Simulation summary

compound & symmetry & theory & energy above the ground-state hull [meV atom⁻¹] & cohesive energy E$_{c}$ [eV atom⁻¹] & crystal density [g/cm³] & formation energy E$_{f}$ calculated with spin–orbit coupling (SOC) [eV atom⁻¹] \\
\hline
Rb$_{3}$AuHCl & #11 & r2SCAN+rVV10 & 59 & 2.54 & 3.98 & -0.859 \\